{"formula": "strontium hexafluorogermanate", "sg": "Fm-3m, #225", "case": "+2.4% (111) biaxial strain", "xc": "DFT (r2SCAN)", "mean electronic relative permittivity": 1.789, "long-wavelength refractive index (mean over directions)": 1.337, "birefringence (extraordinary less ordinary index)": -0.009}
{"formula": "NbV5", "sg": "Cmmm, #65", "xc": "DFT (PBEsol)", "longitudinal speed of sound in a polycrystal [km/s]": 5.803, "transverse speed of sound in a polycrystal [km/s]": 2.201, "elastic Debye temperature [K]": 310.3}
{"formula": "TiAu3In2", "sg": "P4/mmm, #123", "xc": "DFT (PBEsol)", "density of states within about 0.2 eV of the Fermi level [states/eV per atom]": 0.465, "spin polarisation near the Fermi level [%]": 15.11, "shear modulus (Hill average) [GPa]": 14.13, "Young's modulus (Hill average) [GPa]": 40.69, "elastic constant C11 [GPa]": 130.9, "elastic constant C12 [GPa]": 99.59}
{"formula": "CsRbOsO2F4", "sg": "Cm", "case": "-1.5% biaxial strain in the (001) plane", "xc": "SOGGA11", "volume [Å³/atom]": 24}